DFT results

Calculations on Ba3Ho2P4S16 (Pbcn) with optB86b-vdW (remark: 4f levels left out) yield a calculated E<sub>g</sub> (direct) of 2.27 eV.
With r2SCANh, we obtain for titanium aluminium carbide 312 MAX phase (remark: the same as without the splitting, since it is a metal in r²SCANh) a maximum phonon frequency at Γ with the non-analytical term correction of 684 1/cm.
Calculations on zinc-blende GaSb (F-43m) with BLYP yield an orientation-averaged shear modulus G of 26.5 GPa, an isotropic Young's modulus of 63.7 GPa, a Poisson's ratio of a randomly oriented polycrystal of 0.201, an elastic constant C<sub>11</sub> of 61.1 GPa, an elastic constant C<sub>12</sub> of 22.7 GPa and an elastic constant C<sub>13</sub> of 22.7 GPa. In the lab, it shows a shear modulus of 35.4 GPa (zincblende, isotropic polycrystal average), a Young's modulus of 88 GPa (zincblende, isotropic polycrystal average), a Poisson's ratio of 0.3 (sphalerite), a C11 of 88.42 GPa (zincblende, 298 K) and a C12 of 41.43 GPa (zinc blende).
With HSE06+D3, we obtain for Bi2O2Se (I4/mmm) a calculated VBM–CBM gap of 1.27 eV.
With DFT (LDA), we obtain for defect chalcopyrite zinc indium telluride a V/N of 31.6 Å³/atom.
With PBE0, we obtain for diamond-cubic germanium (remark: without LO-TO splitting) a highest Γ-point phonon frequency of 305 1/cm. Experimentally, Ge (Fd-3m) has a highest zone-centre phonon of 301 cm⁻¹ (diamond type, Raman scattering).
With HSEsol, we obtain for Mg<sub>2</sub>Si (dimagnesium silicide) (Fm-3m, cubic) an elastic constant C<sub>33</sub> of 128 GPa, an elastic constant C<sub>44</sub> of 49.9 GPa and an elastic constant C<sub>66</sub> of 49.9 GPa. In the lab, it shows a C44 of 46.4 GPa (single crystal, 298 K, adiabatic).
With PBE0, we obtain for spinel zinc cobaltite (remark: the highest polar mode's) a transverse optical phonon frequency at the Γ point of 689 1/cm.